Calculated properties

compound  space group  case  theory  mean density of states in a window of roughly ±0.4 eV centred on EF [states/eV per atom]
Y5Ga3  #12  -  HSE06 hybrid DFT  0.600
Pt4S3Te5  #156  -  TASK  0.294
Ba2ScSnO6  Fm-3m  neutral Sn interstitial, 30-atom cell  r2SCAN+SOC  0.059
NiAs-type AlAs  P63/mmc  Bi substituting for Al, 4.17% Bi  DFT (PBEsol)  0.244